compound	space group	method	volume [Å³/atom]
Hf2Mo4N15Ti10	I4/mmm	DFT (r2SCAN)	10.1
LaRu2Th	I-4m2	DFT (r2SCAN)	22.7
CuIIn31P31	R3m	r²SCAN+rVV10	25.6
BS2SeW	R3m	HSE06+D3	16.1
ClCu7HMo3O20	P1	hybrid DFT (HSE06)	13.5
La7N14SrZr6	R-3	DFT (r2SCAN)	15.1
AlNiPt2	P4/mmm	DFT (r2SCAN)	13.5
RbKPbSnBr2Cl4	P-1	r²SCAN+rVV10	32.7